Simulation summary

At the harmonic transition-state theory on rev-vdW-DF2 level, the reaction Mo(CH2CHCH2)Cp(CO)2* → Mo(CH2CHCH)Cp(CO)2* + H* on Mo(110) precovered with 9.1 NH per nm² (surface cell area 1.75 nm²) (remark: this method missed its lab check on clean surfaces' barriers; the layer has a lower arrangement that the search missed; the layer rearranges into a higher form than its reference, and a lower one may exist; may be too fast, as any rise to the separated fragments isn't counted) shows a log10 of the forward rate constant in s⁻¹ at 200 °C of 3.6, a log10 of the forward rate constant in s⁻¹ at 300 °C of 5.2, a log10 of the forward rate constant in s⁻¹ at 400 °C of 6.4 and a log10 γ (reaction probability per gas-phase collision with the surface, no blocking by the layer, 300 °C) of 0.0.
According to harmonic transition-state theory on RPBE//rev-vdW-DF2, the reaction SiH2Cl2* → SiH2Cl* + Cl* on Si-terminated C54-TiSi2(111) precovered with 3.9 (Cp) per nm² (surface cell area 1.82 nm²) (remark: the layer has a lower arrangement that the search missed; the barrier may be too high, as the path starts above the reactants' lowest state; only an estimate, as no saddle converged; further bonds break past the saddle; the reactant is unbound in this method, so this means little) has a log10 of the forward rate constant in s⁻¹ at 200 °C of -3.6, a log10 of the forward rate constant in s⁻¹ at 300 °C of -1.0 and a log10 of the forward rate constant in s⁻¹ at 400 °C of 0.7.
At the harmonic transition-state theory on RPBE//rev-vdW-DF2 level, the reaction CN* → C* + N* on Ir(111) precovered with 5.8 N per nm² (1.03 nm² cell) (remark: the barrier may be too high, as the path starts above the reactants' lowest state) shows a log10 of the forward rate constant in s⁻¹ at 200 °C of -19.4, a log10 of the forward rate constant in s⁻¹ at 300 °C of -13.9, a log10 of the forward rate constant in s⁻¹ at 400 °C of -10.1 and a common logarithm of the rate constant of the back reaction in s⁻¹ per site, at 300 °C and unit coverages of 0.4.
At the harmonic transition-state theory on optB88-vdW//rev-vdW-DF2 level, the dissociation of adsorbed CH3CH(CH3)OH to adsorbed CH3CH(CH3)O and H on Rh(111) with 1.9 preadsorbed acetylacetonate ligands per nm² (1.57 nm² cell, acac: acetylacetonate) (remark: the same calculation in rev-vdW-DF2 missed its lab check on clean surfaces' barriers; the barrier may be too high, as the path starts above the reactants' lowest state; may be too fast, as any rise to the separated fragments isn't counted) shows a log10 of the forward rate constant in s⁻¹ at 200 °C of 3.0, a log10 of the forward rate constant in s⁻¹ at 300 °C of 4.7 and a log10 of the forward rate constant in s⁻¹ at 400 °C of 6.0.
According to harmonic transition-state theory on rev-vdW-DF2, the reaction Al(N(CH3)2)3* → Al(N(CH3)2)2* + N(CH3)2* on Al-terminated θ-CuAl2(001) precovered with 2.2 acac per nm² (1.83 nm² cell, acac: acetylacetonate) (remark: this method missed its lab check on clean surfaces' barriers; the surface itself rearranges; the layer rearranges into a higher form than its reference, and a lower one may exist; the layer has a lower arrangement that the search missed; may be too fast, as any rise to the separated fragments isn't counted) has a log10 of the forward rate constant in s⁻¹ at 200 °C of -3.4, a log10 of the forward rate constant in s⁻¹ at 300 °C of -0.5 and a log10 of the forward rate constant in s⁻¹ at 400 °C of 1.5.
According to harmonic transition-state theory on rev-vdW-DF2, HCOOH* → HCOO* + H* on Ru(0001) precovered with 1.3 cod nm⁻² (1.59 nm² cell, cod: 1,5-cyclooctadiene) (remark: this method missed its lab check on clean surfaces' barriers) has a log10 of the forward rate constant in s⁻¹ at 200 °C of 13.0, a log10 of the forward rate constant in s⁻¹ at 300 °C of 13.0, a log10 of the forward rate constant in s⁻¹ at 400 °C of 13.0 and a common logarithm of the rate constant of the back reaction in s⁻¹ per site, at 300 °C and unit coverages of 2.4.
At the harmonic transition-state theory on r2SCAN+rVV10//rev-vdW-DF2 level, the reaction Hf(MeCp)2* → Hf(MeCp)* + (MeCp)* on Hf/N-terminated HfN(100) (remark: the same calculation in rev-vdW-DF2 missed its lab check on barriers; only an estimate, as no saddle converged) shows a log10 of the forward rate constant in s⁻¹ at 200 °C of 7.7, a log10 of the forward rate constant in s⁻¹ at 300 °C of 8.7, a log10 of the forward rate constant in s⁻¹ at 400 °C of 9.5 and a common logarithm of the rate constant of the back reaction in s⁻¹ per site, at 300 °C and unit coverages of 8.0.
At the harmonic transition-state theory on optB88-vdW//rev-vdW-DF2 level, the reaction Ni(CH2CHCH2)2* → Ni(CH2CHCH2)(CH2CCH2)* + H* on Ni-terminated δ-Ni2Si(100) (axes b < a < c) precovered with 7.6 H per nm² (surface cell area 1.05 nm²) (remark: the same calculation in rev-vdW-DF2 missed its lab check on clean surfaces' barriers; the layer rearranges into a higher form than its reference, and a lower one may exist; the barrier may be too low, as DFT didn't follow the whole path; may be too fast, as any rise to the separated fragments isn't counted) shows a log10 of the forward rate constant in s⁻¹ at 200 °C of 2.5, a log10 of the forward rate constant in s⁻¹ at 300 °C of 4.4, a log10 of the forward rate constant in s⁻¹ at 400 °C of 5.7 and a log10 γ (reaction probability per gas-phase collision with the surface, no blocking by the layer, 300 °C) of 0.0.
According to harmonic transition-state theory on RPBE//rev-vdW-DF2, the reaction NH2NH* → NH2* + NH* on Ni(111) has a log10 of the forward rate constant in s⁻¹ at 200 °C of 7.3, a log10 of the forward rate constant in s⁻¹ at 300 °C of 8.4, a log10 of the forward rate constant in s⁻¹ at 400 °C of 9.2 and a common logarithm of the rate constant of the back reaction in s⁻¹ per site, at 300 °C and unit coverages of -3.4.
According to harmonic transition-state theory on optB88-vdW//rev-vdW-DF2, the reaction SiHCl3* → SiHCl2* + Cl* on Si-terminated CoSi2(111) precovered with 2.7 Me-amd per nm² (1.49 nm² cell, Me-amd: N,N'-dimethylacetamidinate) (remark: the same calculation in rev-vdW-DF2 missed its lab check on clean surfaces' barriers; the layer has a lower arrangement that the search missed; the barrier may be too low, as DFT didn't follow the whole path) has a log10 of the forward rate constant in s⁻¹ at 200 °C of 5.4, a log10 of the forward rate constant in s⁻¹ at 300 °C of 6.8, a log10 of the forward rate constant in s⁻¹ at 400 °C of 7.9 and a log10 γ (reaction probability per gas-phase collision with the surface, no blocking by the layer, 300 °C) of -4.5.
According to harmonic transition-state theory on optB88-vdW//rev-vdW-DF2, surface decomposition of SiF2CH3* to SiFCH3* + F* on the Si termination of Mo5Si3(110) (remark: the same calculation in rev-vdW-DF2 missed its lab check on barriers) has a log10 of the forward rate constant in s⁻¹ at 200 °C of 7.2, a log10 of the forward rate constant in s⁻¹ at 300 °C of 8.1, a log10 of the forward rate constant in s⁻¹ at 400 °C of 8.8 and a common logarithm of the rate constant of the back reaction in s⁻¹ per site, at 300 °C and unit coverages of 8.9.
According to harmonic transition-state theory on RPBE//rev-vdW-DF2, the reaction Sc(MeCp)3* → Sc(cyclo[C(CH2)CHCHCHCH])(MeCp)2* + H* on Sc/Si-terminated ScSi(010) (axes c < a < b) (remark: an adsorbed state has a lower form, perhaps behind a barrier) has a log10 of the forward rate constant in s⁻¹ at 200 °C of 3.6, a log10 of the forward rate constant in s⁻¹ at 300 °C of 5.2 and a log10 of the forward rate constant in s⁻¹ at 400 °C of 6.3.
According to harmonic transition-state theory on rev-vdW-DF2, the reaction Si2Cl6* → SiCl2SiCl3* + Cl* on Ni/Si-terminated NiSi(111) precovered with 1.3 iPr-amd per nm² (1.54 nm² cell, iPr-amd: N,N'-diisopropylacetamidinate) (remark: this method missed its lab check on clean surfaces' barriers; may be too fast, as any rise to the separated fragments isn't counted) has a log10 of the forward rate constant in s⁻¹ at 200 °C of 8.3, a log10 of the forward rate constant in s⁻¹ at 300 °C of 9.2, a log10 of the forward rate constant in s⁻¹ at 400 °C of 9.9 and a log10 γ (reaction probability per gas-phase collision with the surface, no blocking by the layer, 300 °C) of -2.6.
According to harmonic transition-state theory on optB88-vdW//rev-vdW-DF2, AlH2F(ads) → AlH2(ads) + F(ads) on RuAl(110) with mixed Al/Ru termination (remark: the same calculation in rev-vdW-DF2 missed its lab check on barriers) has a log10 of the forward rate constant in s⁻¹ at 200 °C of -2.3, a log10 of the forward rate constant in s⁻¹ at 300 °C of 0.3, a log10 of the forward rate constant in s⁻¹ at 400 °C of 2.1, a common logarithm of the rate constant of the back reaction in s⁻¹ per site, at 300 °C and unit coverages of 13.0 and a log₁₀ of the surface reaction probability per collision from the gas phase at 300 °C of 0.0.
At the harmonic transition-state theory on r2SCAN+rVV10//rev-vdW-DF2 level, the reaction Ni(iPr-amd)2* → Ni(CH3CH(CH2)NC(CH3)NCH(CH3)CH3)(iPr-amd)* + H* on Al/Ni-terminated NiAl(110) precovered with 4.9 C2H5 per nm² (1.64 nm² cell, iPr-amd: N,N'-diisopropylacetamidinate) (remark: the same calculation in rev-vdW-DF2 missed its lab check on clean surfaces' barriers; the barrier may be too high, as the path starts above the reactants' lowest state; may be too fast, as any rise to the separated fragments isn't counted) shows a log10 of the forward rate constant in s⁻¹ at 200 °C of -9.3, a log10 of the forward rate constant in s⁻¹ at 300 °C of -5.7, a log10 of the forward rate constant in s⁻¹ at 400 °C of -3.1 and a log10 γ (reaction probability per gas-phase collision with the surface, no blocking by the layer, 300 °C) of -16.6.
At the harmonic transition-state theory on optB88-vdW//rev-vdW-DF2 level, SiF2I2* dissociation to SiF2I* + I* over the hexagonal MoSi2(10-11) surface with Si termination (remark: the same calculation in rev-vdW-DF2 missed its lab check on barriers) shows a log10 of the forward rate constant in s⁻¹ at 200 °C of 8.1, a log10 of the forward rate constant in s⁻¹ at 300 °C of 8.8, a log10 of the forward rate constant in s⁻¹ at 400 °C of 9.4 and a log₁₀ of the surface reaction probability per collision from the gas phase at 300 °C of -2.8.
According to harmonic transition-state theory on RPBE//rev-vdW-DF2, AlF_ads + H_ads → Al_ads + HF_ads on aluminum-terminated Ni2Al3(10-11) (remark: a lower path, on which other bonds change too, may exist) has a common logarithm of the rate constant of the forward reaction in s⁻¹ per site, at 200 °C and unit coverages of -16.3, a common logarithm of the rate constant of the forward reaction in s⁻¹ per site, at 300 °C and unit coverages of -11.3, a common logarithm of the rate constant of the forward reaction in s⁻¹ per site, at 400 °C and unit coverages of -7.7 and a common logarithm of the rate constant of the back reaction in s⁻¹ per site, at 300 °C and unit coverages of 6.7.
According to harmonic transition-state theory on RPBE//rev-vdW-DF2, acetylacetonate release PtO(acac)* → PtO* + acac* on platinum (111) (acac: acetylacetonate) has a log10 of the forward rate constant in s⁻¹ at 200 °C of 3.9, a log10 of the forward rate constant in s⁻¹ at 300 °C of 5.7, a log10 of the forward rate constant in s⁻¹ at 400 °C of 7.0 and a common logarithm of the rate constant of the back reaction in s⁻¹ per site, at 300 °C and unit coverages of 7.6.
According to harmonic transition-state theory on r2SCAN+rVV10//rev-vdW-DF2, the reaction CH3I* → CH3* + I* on Al-terminated D023-ZrAl3(110) (remark: the same calculation in rev-vdW-DF2 missed its lab check on barriers) has a log10 of the forward rate constant in s⁻¹ at 200 °C of 7.0, a log10 of the forward rate constant in s⁻¹ at 300 °C of 7.9, a log10 of the forward rate constant in s⁻¹ at 400 °C of 8.6, a common logarithm of the rate constant of the back reaction in s⁻¹ per site, at 300 °C and unit coverages of -9.4 and a log₁₀ of the surface reaction probability per collision from the gas phase at 300 °C of -2.7.
At the harmonic transition-state theory on r2SCAN+rVV10//rev-vdW-DF2 level, the reaction AlI3* → AlI2* + I* on Al/Ir-terminated IrAl(110) precovered with 2.9 PF3 per nm² (1.02 nm² cell) (remark: the same calculation in rev-vdW-DF2 missed its lab check on clean surfaces' barriers; an adsorbed state may be short-lived; the saddle has no imaginary mode on a rigid slab; the layer rearranges into a higher form than its reference, and a lower one may exist; may be too fast, as any rise to the separated fragments isn't counted) shows a log10 of the forward rate constant in s⁻¹ at 200 °C of 12.5, a log10 of the forward rate constant in s⁻¹ at 300 °C of 12.6 and a log10 of the forward rate constant in s⁻¹ at 400 °C of 12.6.
At the harmonic transition-state theory on optB88-vdW//rev-vdW-DF2 level, the reaction Si2Cl6* → SiCl2SiCl3* + Cl* on Si-terminated IrSi(011) (axes b < a < c) precovered with 3.8 PF3 per nm² (surface cell area 1.57 nm²) (remark: the same calculation in rev-vdW-DF2 missed its lab check on clean surfaces' barriers; the saddle has no imaginary mode on a rigid slab; the saddle is mainly another motion than the bond's breaking; may be too fast, as any rise to the separated fragments isn't counted) shows a log10 of the forward rate constant in s⁻¹ at 200 °C of -2.1, a log10 of the forward rate constant in s⁻¹ at 300 °C of 0.4, a log10 of the forward rate constant in s⁻¹ at 400 °C of 2.1 and a log10 γ (reaction probability per gas-phase collision with the surface, no blocking by the layer, 300 °C) of -10.4.
At the harmonic transition-state theory on rev-vdW-DF2 level, the reaction Al(N(CH3)2)(dmap)* → Al(dmap)* + N(CH3)2* on Al/Cu-terminated η2-CuAl(001) (axes b < c < a) (dmap: 1-dimethylamino-2-propoxide) (remark: this method missed its lab check on barriers) shows a log10 of the forward rate constant in s⁻¹ at 200 °C of 1.7, a log10 of the forward rate constant in s⁻¹ at 300 °C of 3.8, a log10 of the forward rate constant in s⁻¹ at 400 °C of 5.4 and a common logarithm of the rate constant of the back reaction in s⁻¹ per site, at 300 °C and unit coverages of 6.3.
At the harmonic transition-state theory on r2SCAN+rVV10//rev-vdW-DF2 level, the reaction H2* → 2 H* on Si-terminated PtSi(011) (axes b < a < c) precovered with 11.4 F per nm² (1.58 nm² cell) (remark: the same calculation in rev-vdW-DF2 missed its lab check on clean surfaces' barriers; the surface itself rearranges; the layer rearranges into a lower form than its reference; an adsorbed state may be short-lived; the layer has a lower arrangement that the search missed; counts from the reactant's rearranged layer; the search may have missed a lower arrangement of the layer; may include a further rebuilding of the surface; the layer is metastable) shows a log10 of the forward rate constant in s⁻¹ at 200 °C of -2.8, a log10 of the forward rate constant in s⁻¹ at 300 °C of -0.6 and a log10 of the forward rate constant in s⁻¹ at 400 °C of 1.0.